Calculated properties

Compound	Space group	System	Functional	Remark	Result
amorphous Ga-Zn oxide (Ga:Zn = 1:2)	-	O atom (neighbours Zn at 1.82 Å (which has 3 O), Zn at 1.93 Å (4 O), Zn at 1.95 Å (5 O); 3.61 Å from the defect) at an O vacancy (charge +2; the missing O was bonded to 2 Ga and 2 Zn; nearest metals Zn at 2.1 Å, Ga at 2.5 Å, Ga at 2.6 Å, Ga at 2.6 Å and Zn at 2.7 Å)	r²SCAN	not checked against measurements; a learned potential made the glass; without the cell's charged background, about 0.2 eV higher per unit of positive charge; with the core hole its sign may differ	initial-state O 1s core-level binding energy shift relative to the O average in the defect-free film -0.73 eV; initial-state ΔBE(O 1s) vs. the same atom without the defect -0.38 eV
Al(CH3)3 on Al-terminated Al3Ti(110) with 10.0 Cl atoms per nm² preadsorbed	-	1.4 nm² cell	r2SCAN+rVV10//rev-vdW-DF2	the same calculation in rev-vdW-DF2 missed its lab check on clean surfaces; the surface itself rearranges; the layer has a lower arrangement that the search missed; may include a further rebuilding of the surface	binding energy to the surface (negative if bound) -0.58 eV
SiH4(ads) → SiH3(ads) + H(ads) on Si-terminated IrSi(011), axes b < a < c, at an Si precoverage of 7.6 nm⁻²	-	1.57 nm² cell	rev-vdW-DF2	this method missed its lab check on clean surfaces' barriers	energy barrier for the surface reaction from the adsorbed initial state 0.23 eV; reverse reaction barrier with respect to separately adsorbed products 1.11 eV; E_a,app (from the gas-phase reactant) -0.08 eV
the reaction Ni(tmeda)Cl2* → NiCl2* + tmeda* on Ni/Si-terminated NiSi(111) precovered with 2.6 H per nm²	-	1.54 nm² cell, tmeda: tetramethylethylenediamine	RPBE//rev-vdW-DF2	the path may rise further; any barrier to entering the layer is left out; only an estimate, as no saddle converged; may be bound too weakly, as this method favours another spin	E_a,app (from the gas-phase reactant) 0.14 eV
Si(OSiH3)(SiH3)2-H + ClO⁻ reaction in water oxidizing the Si-H bond (cluster model of silicon's native oxide)	-	3 further explicit waters, etchant at 1 mol/L, multistep oxidation	B3LYP-D4/C-PCM	this method missed its lab check; only the oxidant's O transfer was searched, and its Cl transfer may be much faster	Gibbs free energy increase at 25 °C between the two points that define the ωB97M-V barrier 61.0 kJ mol⁻¹
the reaction Ti(CH3C(CH3)O)* → Ti* + CH3C(CH3)O* on Si/Ti-terminated C54-TiSi2(131) (axes a < b < c)	-	-	RPBE//rev-vdW-DF2	this method puts whole depositions too far uphill	reaction energy E_rxn, non-interacting separate adsorbates 0.94 eV
wurtzite Al0.67Sc0.33N(0001) film sandwiched between two W(110) electrodes under short-circuit boundary conditions	-	8 cation planes thick, ordered alloy with zigzag chains of the rarer cation, bcc W strained to fit the film, abrupt single-domain model, with 1 N added for each outermost cation at its top interface, polarized away from the top interface	LDA on r2SCAN+rVV10 geometries	the same calculation in HSE06 missed its lab check; an electrode reconstructed	E_C − E_F at the interface that the polarisation points away from 1.96 eV; electron barrier Φ_e at the interface with positive bound polarization charge 0.99 eV; hole barrier height for polarization directed away from the interface 0.51 eV; hole Schottky barrier height with polarization pointing toward the interface 1.48 eV
Cl diffusion along the coincidence interface of Cu(111) with Al-terminated α-Al2O3(0001)	-	matched at 13:4 surface cells, rotated by 13.9°, Al2O3 strained by -4.2% and -4.2%	PBEsol	the same calculation in r2SCAN missed its lab check; an idealized interface; the cell's two interfaces act on each other across the thin layer	migration energy of the substitutional chlorine–copper vacancy complex along [-101] 1.68 eV; migration energy of the substitutional chlorine–copper vacancy complex along [1-21] 1.68 eV
one Ta atom on free-standing pristine monolayer WSe2 in the 1H phase, under 4% biaxial tension	-	-	RPBE on r2SCAN+rVV10 geometries	not checked against measurements; may not be converged	activation energy for penetration of the sheet from its lowest-energy site 4.03 eV
Ir(111) with a quarter monolayer of O adsorbed at fcc hollows in a (2×2) pattern	-	surface O atom (bonded to H and Ir, and to Si of the adsorbate; 1.1 Å above the adsorbate-free surface's top heavy atom) beside reacted SiH2(NMe2)2 (split into C4H12N2Si (on Ir and O), H (on O) and H (on Ir)), coverage 0.98 per nm²	PBEsol ΔSCF on r2SCAN+rVV10 geometries	its lab check passed, but had no case like this; other products may be lower	E_B(O 1s) (E_F = 0, calibrated to one experimental line) 532.00 eV
Ti3SiC2	P63/mmc	Mg migration by the vacancy mechanism, on Si's site, paired with a vacancy of Si	PBEsol on r2SCAN geometries	the same calculation in r2SCAN missed its lab check	activation energy of diffusion at a fixed vacancy concentration 1.13 eV
gaseous CCl4	-	name: carbon tetrachloride	binary-encounter-Bethe (BEB) theory on G0W0 levels//ωB97X-D3(BJ)	not checked against measurements	incident electron energy at maximum ionization cross section 70 eV
fluorinated bixbyite Y2O3(111), with 3.1 bridging F per nm²	-	surface Y atom (bonded to 5 O, and to Cl of the adsorbate; 1.4 Å below the adsorbate-free surface's top heavy atom) beside reacted MoO2Cl2 (split into ClMoO2 (on O and Y) and Cl (on Y)), coverage 0.52 per nm²	r2SCAN+rVV10	other products may be lower	Y-O bond length (min) 2.23 Å; distance from Y to its farthest bonded O neighbor 2.34 Å; length of the Y-Cl bond to the adsorbed species 2.94 Å
Fd-3m diamond doped to a level of 2.8×10²¹/cm³ by replacing 1.56% of its C with Sn	-	periodic array of neutral dopants, at the undoped r2SCAN lattice, no spin-orbit coupling	TASK on r2SCAN geometries	not checked against measurements	Ω_cell × rms electron–dopant matrix element M_kk′ for k and k′ 0.88 Å⁻¹ apart at 0.00 eV from the band edge 24 eV Å³
an O vacancy with added 2 H near the interface of amorphous La2O3 on amorphous SiO2	-	6.0 Å into the amorphous SiO2 from interface 1	r²SCAN	one site in one model; a metastable level in HSE06; the passivant doesn't stay bonded at the defect; the defect moves or rebonds away from this site; its rebonding leaves an atom further out short of a bond; an unsure charge correction; the same calculation in HSE06 missed its lab check	(+3/+2) charge transition level above the VBM of amorphous La2O3 0.22 eV
Ge	-	As–vacancy pair (E center), at the measured lattice, charge -1, atom: As with 3 Ge at 2.48 Å, part of the defect	HSE06 ΔSCF on r2SCAN geometries	such values missed their lab check; the ground state's spin is unsure; one k-point can split like atoms by about 0.3 eV	As 3d BE shift referenced to the arsenic-on-germanium defect with charge +1 -1.14 eV
Cl occupying the oxygen site in amorphous 4:1:1 In-Ga-Zn oxide	-	mean over sites	HSE06 (relaxed in HSE06)	a learned potential made the glass; not checked against measurements; the sites that gave a value needn't be typical	ΔE for filling V_O with ½Cl2 (q = +2 → +1, E_F = E_CBM, negative if favorable) -1.10 eV
gaseous SiMe(OSiH3)	-	name: methyl(siloxo)silicon	G0W0@ωB97X-D3(BJ)//ωB97X-D3(BJ)	-	binding energy of the occupied level numbered 7 from the HOMO, degenerate sets counted once 16.4 eV; binding energy of the occupied level numbered 8 from the HOMO, degenerate sets counted once 19.1 eV
reaction Rh(C2H4)2(acac)* + H* → Rh(C2H4)2* + Hacac* on Rh(100)	-	Hacac: acetylacetone (enol), acac: acetylacetonate	optB88-vdW//rev-vdW-DF2	this method puts whole depositions too far uphill	reaction energy E_rxn, non-interacting separate adsorbates -0.71 eV
interstitial H atom close to the interface of amorphous HfO2 with single-layer WS2	-	4.3 Å into the amorphous HfO2 from interface 1, bonded to 1 Hf + 1 O at charge +1, bonded to 2 Hf at charge -1, Fermi level at the VBM of monolayer WS2, against H2 molecules	HISS	one site in one model; not checked against measurements	defect formation energy E_f for q = +1 -1.85 eV; defect formation energy E_f for q = 0 2.77 eV
Pbcn ZrO2 (010) slab in vacuum (6 cation layers)	-	indexed on a 5.0 × 5.6 × 5.2 Å cell, with 2 H2O taken up on each face per 26 Å² cell	HSE06 on r2SCAN+rVV10 geometries	not checked against measurements; the Pbcn crystal isn't quite a minimum; it may have no barrier to the lower form; sensitive to the arrangement of H; only metastable; the k-mesh can miss a band edge	mean ionization potential (IP) of the top and bottom surfaces 7.07 eV; EA (average of both surfaces) 1.02 eV; calculated E_gap (counting any surface states) 6.05 eV
aqueous cleavage of the B-O bond of B(OH)2-OPO(OH)2 (a cluster model of borophosphosilicate glass) by H3PO4	-	3 further explicit waters, etchant at 1 mol/L, associative path	r2SCAN-D4/SMD//B3LYP-D4	this method missed its lab check; the change with temperature is unreliable; a lower path may exist	log10(k_Eyring/s⁻¹) per bond at 80 °C with 1 mol/L etchant 9.7; log10(k_Eyring/s⁻¹) per bond at 160 °C with 1 mol/L etchant 8.7
gallium zinc oxide (amorphous, 1 Ga per 5 Zn)	-	Zn atom (bonded to 4 O; 3.74 Å from the defect) at an O vacancy with one H 2.1 Å away (charge -1; as H on metal; the missing O was bonded to 1 Ga and 2 Zn; the metals nearest to the vacant site are Ga at 1.4 Å, Zn at 1.7 Å, Zn at 1.7 Å, Zn at 2.9 Å and Ga at 3.2 Å)	HSE06 on r2SCAN geometries	such values missed their lab check; a learned potential made the glass; metals trap two of the electrons, and in HSE06 such forms are almost never as stable as charge +1	zinc-67 quadrupolar coupling C_Q 31.7 MHz
wurtzite AlN with Mg on 16.7% of the cation sites and Si on 16.7% of the cation sites	-	(0001) film at -3% biaxial strain, one quasi-random Al32Mg8Si8N48 cell	r2SCAN+rVV10	-	mean Bader net atomic charge on silicon 3.17 e
adsorbed SiH2 on the mixed Ru/Si-terminated (110) surface of CsCl-type RuSi with a precoverage of 8.2 Si atoms per nm²	-	0.97 nm² cell	RPBE//rev-vdW-DF2	the same calculation in rev-vdW-DF2 missed its lab check on clean surfaces	formation energy referenced to gas-phase SiH4 and H2 -0.60 eV; adsorption energy penalty vs. the clean surface (positive = weaker binding) -0.20 eV
H-covered Ru(0001) (θ = 1 ML, fcc sites)	-	C atom (in C16H40N4Ta, which has no bond to the surface; bonded to 2 H, N and C; one of 6 alike) of reacted Ta(NtBu)(NEt2)3 (turned into C16H40N4Ta (with H from the slab, with no bond to the surface)), coverage 0.63 per nm²	RPBE ΔSCF on r2SCAN+rVV10 geometries	its lab check passed, but had no case like this; other products may be lower; the hole is probably overscreened in this small cell; a charge-transfer final state, so the main line may lie higher	E_B(C 1s) (E_F = 0, calibrated to one experimental line) 286.96 eV
CH3OH adsorbed on Mo(321) already carrying 1.2 C6H6 adsorbates per square nanometre	-	1.67 nm² cell	rev-vdW-DF2	-	Bader charge on the adsorbate (net) -0.08 e; ΔΦ_ads -0.24 eV; harmonic ν_max of the adsorbate 3166 cm⁻¹
AlP:C (F-43m, N_C = 7.6×10²⁰ cm⁻³, 3.12% of Al sites)	-	periodic array of neutral dopants, at the undoped r2SCAN lattice, no spin-orbit coupling	r²SCAN	not checked against measurements	calculated shift in bandgap energy from the undoped to the doped crystal (host-like band edges) -0.030 eV
Ge–Ge bond oxidation in GeH2(OH)-GeH3 (a germanium cluster model) by H2SO5 in aqueous solution	-	3 further explicit waters, etchant at 1 mol/L, its parts already together, multistep oxidation	r2SCAN-D4/SMD//B3LYP-D4	this method missed its lab check; the change with temperature is unreliable; B3LYP-D4 and ωB97M-V disagree, so the saddle may be misplaced; ωB97M-V's barriers for Ge and SiGe are far above those from measured etch rates	lg(k/s⁻¹) per bond from Eyring theory at 80 °C and c(preassociated etchant) = 1 mol/L 2.8; lg(k/s⁻¹) per bond from Eyring theory at 130 °C and c(preassociated etchant) = 1 mol/L 3.0
zinc-blende GaP	F-43m	Si on Ga's site next to a vacancy of Ga, charge +1, spin 3/2, about Cs symmetry, nucleus: Ga with 4 P at 2.34 to 2.39 Å, 5.98 Å from the atom with the most spin, mean of 2 alike	HSE06	the ground state is unsure; the isotropic part lacks core polarization	⁶⁹Ga A-tensor eigenvalue of least magnitude -16.6 MHz; ⁶⁹Ga A-tensor eigenvalue of intermediate magnitude -19.6 MHz; principal value of A(⁶⁹Ga) with the greatest magnitude -20.5 MHz
monoclinic Ga2O3	-	substitutional N on the O site adjacent to substitutional Mg on the Ga site, charge +3, at a 6-fold site of Ga and a 3-fold site of O, C1 symmetry, atom: the defect's N, with 2 O and 1 Ga as neighbours	r²SCAN	-	highest single-atom vibrational wavenumber with all other atoms frozen 887 cm⁻¹; ν̃_E (intermediate-stiffness axis, all other atoms fixed) 791 cm⁻¹; Einstein wavenumber along the softest principal axis (all other atoms fixed) 376 cm⁻¹
reconstructed a-Al2O3 surface with OH	-	recoil ejection of Al from the surface, kick along the outward normal to the Al atom, which has 4 Al-O bonds to the surface and lies 3.04 Å below the highest atom, 1.11 nm² cell at 0 K	r²SCAN	not checked against measurements; a learned potential made the glass	unrelaxed removal energy of neutral Al (all atoms fixed) 16.86 eV